formula; symmetry; case; theory; remark; result
β-gallium sesquioxide; -; interstitial H atom neighboring an O interstitial, charge +1, at a 3-fold site of O, C1 symmetry, local vibrational mode: the 2nd highest of 4, a bend or wag of H across its bond to O; RPBE at r²SCAN's lattice; -; vibrational wavenumber in the harmonic approximation using a cell with 80 sites and a single k point 1295 cm^-1
polar orthorhombic (Pca21) Hf0.5Zr0.5O2 with Y on 6.25% of the cation sites and compensating vacancies on 1.56% of the O sites; -; (001) film at +3% biaxial strain, one quasi-random Hf15Zr15Y2O63 cell, lowest unconstrained path found for polarization reversal in 32 formula units; r²SCAN+rVV10; -; "transition-state cell volume normalized per cation site 35.46 Å^3; computed energy gap (at the transition state) 3.85 eV"
additional O atom in a-Ta2N; -; one cell, most stable site, distances to neighboring Ta atoms 2.07, 2.11, 2.12 and 2.14 Å, without ZPE correction; RPBE on rescaled r²SCAN geometries; "not checked against measurements; the glass itself settled at a site, which makes this unsure; a learned potential made the glass"; lowest site solution energy per atom referenced to gaseous O2 in its triplet state -3.52 eV
gaseous SiI(OMe)3; -; name: iodotrimethoxysilane; binary-encounter-Bethe (BEB) theory on Hartree-Fock orbitals with an ωB97M-V threshold; not checked against measurements; "k_iz (Maxwellian, T_e = 2 eV) 5.8e-16 m³/s; k_iz (Maxwellian, T_e = 3 eV) 4.4e-15 m³/s; k_iz (Maxwellian, T_e = 5 eV) 2.7e-14 m³/s; k_iz (Maxwellian, T_e = 10 eV) 1.3e-13 m³/s"
W vacancy–H adatom complex in freestanding monolayer 2H-WSe2; -; -; r²SCAN+rVV10; such values missed their lab check; "(0/1+) level relative to the valence band maximum 0.09 eV; (0/1+) level's depth below the conduction band minimum 1.61 eV; charge-state transition energy E(+1/0) on the absolute vacuum scale -5.25 eV; (1-/0) level relative to the valence band maximum 0.99 eV; (1-/0) level's depth below the conduction band minimum 0.71 eV; charge-state transition energy E(0/-1) on the absolute vacuum scale -4.36 eV"
amorphous InGaZnO4; -; "Zn atom (with a share of the trapped electrons; neighbours O at 1.94, 1.96 and 2.09 Å; nearest metal In at 2.66 Å; 1.96 Å from the defect) at an O vacancy (charge 0; the missing O was bonded to 1 In, 2 Ga and 1 Zn; nearest metals In at 1.6 Å, Zn at 2.0 Å, Ga at 2.3 Å, Ga at 2.5 Å and Ga at 2.8 Å)"; LAK ΔSCF on r²SCAN geometries; "not checked against measurements; a learned potential made the glass"; Zn 2p chemical shift in binding energy, referenced to the average of all Zn sites in the defect-free film -0.32 eV
aqueous-phase reaction between H2O2 and GaCl2(SbH2)(H2O) forming H2O and GaCl2(OSbH2)(H2O); -; 1 M undissociated species in pure water, implicit solvent only; DLPNO-CCSD(T)/CBS//B3LYP-D4 plus ωB97M-V/SMD solvation; checked against only a few measurements; Δ_rG(25 °C) -353.5 kJ mol⁻¹
antipolar orthorhombic Hf0.5Zr0.5O2 (Pbca) with 6.25 cat.% La, 3.12 cat.% Ti and charge-compensating oxygen vacancies (1.56% of O sites); -; σ = 0, single SQS configuration, Zr15Hf14La2TiO63; r²SCAN; not checked against measurements; relative energy (polar Pca2_1 phase = 0) -7.8 meV per formula unit
reactant complex for gas-phase oxidative addition of SiH2Cl2 to Ni(PF3)3 to give NiH(SiHCl2)(PF3)3; -; 2S+1 = 1; ωB97X-D3(BJ) (ωB97X-V for some structures); -; entropy relative to the separated reactants at 298 K and 1 bar -167.8 J/(mol K)
PH3 adsorbed on the Cu (111) facet; -; -; detailed balance with unit sticking on RPBE//rev-vdW-DF2; the same calculation in rev-vdW-DF2 missed its lab check on binding energies; "log10 of the thermal desorption rate constant k_des in s⁻¹ at 200 °C 13.0; log10 of the thermal desorption rate constant k_des in s⁻¹ at 300 °C 13.3; log10 of the thermal desorption rate constant k_des in s⁻¹ at 400 °C 13.4"
amorphous indium gallium zinc oxide with an atomic ratio of In:Ga:Zn = 3:1:1; -; "In atom (bonded to 5 O; 3.61 Å from the defect) at interstitial H (charge +1; as a hydroxyl; nearest metals Ga at 2.5 Å, Zn at 2.6 Å, In at 2.7 Å, In at 2.9 Å and In at 3.1 Å)"; HSE06 on r²SCAN geometries; "such values missed their lab check, which had only other elements; a learned potential made the glass"; indium-115 quadrupolar coupling C_Q 194 MHz
t-zirconium(IV) oxide; -; interstitial F atom; HSE; "a lower state may be missing; the host's gap may be too narrow; this method missed its lab check"; "(1+/3+) level relative to the valence band maximum 1.63 eV; (1+/3+) level's depth below the conduction band minimum 4.11 eV; (1-/1+) level relative to the valence band maximum 2.14 eV; (1-/1+) level's depth below the conduction band minimum 3.60 eV"
molecular O2 interstitial defect in amorphous InZnO (In/Zn = 2/1); -; charge -1, as a superoxide ion, with O bonded to In at 2.37 Å, In at 2.38 Å, and O bonded to In at 2.24 Å, In at 2.38 Å; r²SCAN; a learned potential made the glass; "r(O–O) 1.316 Å; highest local vibrational mode frequency of the defect (harmonic, frozen host) 1183 cm^-1; ⟨q_Bader⟩ of those O atoms -0.42 e"
Si30C10O55H30 model of organosilicate glass (SiCOH) with a methyl-to-silicon ratio of 1:3; -; one Cl2 molecule, transition-state structure in one cell's limiting constriction, whose centre lies 1.67 Å from the nearest atom of the undistorted network, shortest contact 2.56 Å from guest Cl to host H; r²SCAN+rVV10; "the glass is a bond-switching model; the top is approximate, as no saddle converged"; "highest harmonic normal-mode frequency of the gas species with the glass network fixed 540 cm^-1; guest harm. vib. freq. (2nd highest, glass fixed) 130 cm^-1; 3rd highest harmonic vibrational wavenumber of the guest in the rigid glass 110 cm^-1; 4th highest harmonic vibrational wavenumber of the guest in the rigid glass 80 cm^-1; 5th highest harmonic vibrational wavenumber of the guest in the rigid glass 50 cm^-1"
gaseous Ni(CO)3(PMe3); -; name: tricarbonyl(trimethylphosphine)nickel; ωB97M-V without VV10//ωB97X-D3(BJ); not checked against measurements; mean static electronic polarisability 20.5 Å^3
the reaction Al(acac)I2* → Al(acac)I* + I* on Al/Ni-terminated NiAl(110); -; acac: acetylacetonate; harmonic transition-state theory on RPBE//rev-vdW-DF2; the reactant is unbound in this method, so this means little; "base-10 logarithm of the forward reaction rate constant in s⁻¹ at 200 °C 10.3; base-10 logarithm of the forward reaction rate constant in s⁻¹ at 300 °C 10.7; base-10 logarithm of the forward reaction rate constant in s⁻¹ at 400 °C 11.0"
aqueous conversion of [La(NO3)(H2O)7]²⁺ (square antiprismatic, singlet, ligand bound by 1 O) to [La(NO3)(H2O)6]²⁺ (dodecahedral, singlet, ligand bound by 2 O); -; "balanced by liquid water; ligand, in any protonation state: nitrate"; LC-ωPBE-D3(BJ)/SMD//B3LYP-D4 with no outer waters; not checked against measurements; ΔG° at 25 °C -10.7 kJ mol⁻¹
gaseous Mg2(thd)2(dmamp)2; -; from the crystal with space group P-1, 1 formula unit per primitive cell; rev-vdW-DF2; -; "dipole moment magnitude 0.00 D; mean Mg-O bond length 1.992 Å; mean Mg-N bond length 2.249 Å; mean bridged Mg-Mg distance 3.036 Å"
an isolated pair of neutral V and Tc atoms; -; lowest electronic state found, head-on collision, by centre-of-mass energy; scalar-relativistic PBE0; not checked against measurements; "r_min(E = 1 eV) 1.484 Å; r_min(E = 3 eV) 1.436 Å; r_min(E = 10 eV) 1.334 Å; r_min(E = 30 eV) 1.190 Å; r_min(E = 100 eV) 0.987 Å; r_min(E = 300 eV) 0.794 Å"
gas-phase ion-pair formation e⁻ + dmamp → CH2NMe2⁻ + Me2CO⁺ + e⁻; -; parent molecule: 1-dimethylamino-2-methyl-2-propoxyl radical; CCSD(T)//ωB97X-D3(BJ); not checked against measurements; 0 K thermochemical limit for the reaction 9.61 eV
amorphous indium gallium zinc oxide with an atomic ratio of In:Ga:Zn = 1:3:6; -; 42 Zn atoms, sample 2, generated by quenching, no defect introduced; HSE06 on r²SCAN geometries; "such values missed their lab check; a learned potential made the glass"; "⁶⁷Zn C_Q magnitude averaged over all sites 22.2 MHz; mean absolute value of C_Q (e²qQ/h) for ⁶⁷Zn in the 28 ZnO4 polyhedra 22.8 MHz; mean absolute value of C_Q (e²qQ/h) for ⁶⁷Zn in the 12 ZnO5 polyhedra 15.8 MHz"
the reaction NH2* → NH* + H* on Si-terminated tetragonal MoSi2(112) precovered with 9.7 N per nm²; -; 1.24 nm² cell; harmonic transition-state theory on rev-vdW-DF2; "this method missed its lab check on clean surfaces' barriers; the surface itself rearranges; the layer has a lower arrangement that the search missed; the barrier may be too high, as the path starts above the reactants' lowest state; may include a further rebuilding of the surface; the barrier may be too low, as DFT didn't follow the whole path"; "base-10 logarithm of the forward reaction rate constant in s⁻¹ at 200 °C -7.2; base-10 logarithm of the forward reaction rate constant in s⁻¹ at 300 °C -3.8; base-10 logarithm of the forward reaction rate constant in s⁻¹ at 400 °C -1.5"
clean (100) surface of TiN; -; "MoO2Cl2 adsorbed on a full inhibitor layer of benzenethiol (bound by PhSH → C6H5S* + ½ H2; 2.8 per nm²), supercell area of 1.78 nm²"; rev-vdW-DF2//r²SCAN+rVV10; not checked against measurements; molecular E_ads, negative for exothermic adsorption -1.07 eV
monoclinic HfO2(001) between TaC(001) electrodes; -; "O atom (bonded to 3 Hf at 2.04 to 2.14 Å; 4.7 Å into the monoclinic HfO2(001) from the electrode's outer plane) in a stack"; LAK ΔSCF on r²SCAN geometries; "atoms' shifts narrowly missed their lab check; one small model of the interface; the shift's zero is unsure by a few tenths of an eV"; O 1s binding energy shift relative to the average in monoclinic HfO2(001) at 3 to 5.5 Å from the metal -0.08 eV
TaCl5 + SiH(CH3)3 → TaHCl4 + SiCl(CH3)3 ligand-exchange transition state in the gas phase; -; singlet reaction channel; ωB97X-D3(BJ); -; "bond-breaking Ta···Cl distance 2.49 Å; bond order (Mayer) of the Ta–Cl bond undergoing cleavage 0.63; bond-breaking Si···H distance 1.79 Å; bond order (Mayer) of the Si–H bond undergoing cleavage 0.31; incipient Ta–H bond distance 1.81 Å; Ta–H Mayer bond order (forming bond) 0.58"
a-HfO2 (6.7 OH/nm²); -; "reaction O-H* + MoO2Cl2 → O-MoO2Cl* + HCl at a full inhibitor layer of butanethiol (bound by BuSH + OH* → C4H9S* + H2O; 3.3 per nm²), less one molecule per cell,, 1.19 nm² supercell, gas pressure 10 Pa"; transition-state theory on optB88-vdW//r²SCAN+rVV10; "not checked against measurements; one patch of a glass that a learned potential made; with estimated vibrations"; "log10(r_net / s⁻¹) per site at 250 °C, competing reactions neglected 4.1; log10(r_net / s⁻¹) per site at 400 °C, competing reactions neglected 3.4; log10(r_net / s⁻¹) per site at 550 °C, competing reactions neglected 2.6"
gas-phase dissociation HfCp(NH2)3 → HfCp(NH2)2 + NH2; -; -; PBE0-D3(BJ)//ωB97X-D3(BJ); not checked against measurements; bond strength (BDE, 0 K) 4.23 eV
diamond cubic elemental silicon; Fd-3m, cubic; vacancy neighboring an interstitial H atom, M_tot = 1 μ_B at q = 0, M_tot = 2 μ_B at q = -1; r²SCAN; "the spin is unsure; such energies were too low in their lab check"; "vertical optical transition energy for electron ionization at q = -1 0.39 eV; vertical transition energy for radiative hole capture, initial charge state -1 0.38 eV; vertical photoionization energy for hole emission from charge state 0 0.74 eV"
gas-phase dissociative ionization e⁻ + BCl(NEt2) → BCl + NEt2⁺ (rearranged) + 2 e⁻; -; -; B2GP-PLYP-D3(BJ)//ωB97X-D3(BJ); not checked against measurements; 0 K thermochemical limit for the reaction 8.83 eV
gas-phase reaction e + AgBr → Br⁺ + Ag + 2e; -; -; CCSD(T)//ωB97X-D3(BJ); "not checked against measurements; includes a large, rough spin-orbit shift"; 0 K thermochemical limit for the reaction 14.43 eV
a-SiO2 (4.1 OH/nm²); -; "reaction O-[C6H12BO2]* + MoCl5 → O-MoCl4* + [C6H12BO2]Cl at a full inhibitor layer of pinacolborane (bound by HBpin + H* → BC6H12O2* + H2; 2.8 per nm²), less one molecule per cell,, supercell area of 1.45 nm²"; rev-vdW-DF2//r²SCAN+rVV10; "not checked against measurements; one patch of a glass that a learned potential made; the slab has a lower form"; "transition-state energy referenced to the reactants at infinite separation 1.20 eV; barrier height measured from the adsorbed state 1.87 eV; energy of the adsorbed products relative to the separated reactants 0.36 eV; reaction energy from the separated reactants to the separated products 1.00 eV"
P42/nmc ZrO2 containing 6.25 cation% Y, 6.25 cation% Sc and compensating vacancies on 3.12% of O sites; -; σ = 0, single SQS configuration, Zr28Y2Sc2O62; r²SCAN+rVV10; -; "effective coordination number around O 3.5; mean bond length at O sites 2.168 Å"